Computed values

TiVF6 (I4/mmm) | r2SCAN meta-GGA (remark: doubtful) | hole effective mass (harmonic mean over directions) 9.219 m_e